crystal & space group & case & theory & remark & result \\
\hline
rhombohedral Ba2BiSbO6 & - & - & HSE06@PBE & - & theoretical bandgap energy 2.94 eV \\
RuCo2Si6 & P-3m1 & - & PBEsol & - & atomic volume 13.2 A^3/atom \\
Zn4NSbBr2 & I-4m2 & - & PBEsol & - & electronic DOS in a window of about ±0.2 eV centered on the Fermi energy 0.271 states/eV per atom \\
Na2CoSnO4 & C2/m & under biaxial strain of +2% in the (001) plane & HSE06 & - & highest spin moment of any atom 2.643 μ_B \\
SiO2 & P6222 & - & PBEsol & - & total-energy difference E − E_P6322 4.92 meV atom⁻¹ \\
Si2GeO6 & C2 & - & r2SCAN & doubtful: it includes the strain energy of another functional's geometry & heat of formation -2.61 eV/atom \\
Ag3AuI4 & P3m1 & under biaxial strain of -1.5% in the (0001) plane & GFN1-xTB (tight binding) & doubtful: it relaxed to a cell whose proportions differ from the given one's by over 8% & mean in-plane stress (negative in compression) -0.565 GPa \\
TaNbO5 & Pmn21 & - & LAK & doubtful: it includes the strain energy of another functional's geometry & heat of formation -3.02 eV/atom \\
Ba2ZrSnO6 & P4/mmm & under biaxial strain of +3% in the (100) plane & PBEsol & without LO-TO splitting & ω_max(Γ) 624 cm-1 \\
ScSbTe3 & Immm & - & PBE & - & electronic DOS in a window of about ±0.2 eV centered on the Fermi energy 0.622 states/eV per atom \\
HfO2 & P42/nmc & -3% biaxial strain in the (001) plane & rSCAN & - & elastic strain energy 41.90 meV atom⁻¹; mean in-plane stress (negative in compression) -20.94 GPa \\
vacancy-ordered double perovskite cesium hexachlorostannate(IV) & - & under biaxial strain of -1% in the (001) plane & CHGNet 0.3.0 (machine-learned potential) & - & elastic strain energy 0.211 meV atom⁻¹; mean in-plane stress (negative in compression) -0.106 GPa \\